{"formula": "full-Heusler FeCo2Si", "case": "rhodium-for-cobalt substitution (Rh_Co), 1 in 16", "xc": "HSE06", "near-Fermi-level density of states (DOS, window half-width ≈ 0.4 eV) [states/eV per atom]": 0.114, "spin polarisation of the electronic states near the Fermi level [%]": 99.72, "M_tot per cell [Bohr magnetons]": 48, "largest single-site spin moment (m_max) [Bohr magnetons]": 3.335}
{"formula": "Rh2ZnGe", "sg": "Fm-3m", "case": "(110) surface, 8.4 Å film", "xc": "PET-MAD-S 1.6 (machine-learned potential)", "γ_surf [J m-2]": 1.4}